Calculated properties

GaAl7N8 [Cm], Gd atom occupying an Al lattice site, ordered alloy, Wyckoff position 2a, coordinated by 4 N at an average distance of 1.90 Å by DD-RSH-CAM => nearest-neighbour distance d_NN of Gd (neighbour: N), charge +1 2.17 Å, Gd dopant offset from the lattice site at q = +1 0.15 Å, nearest-neighbour distance d_NN of Gd (neighbour: N), charge 0 2.19 Å, Gd dopant offset from the lattice site at q = 0 0.05 Å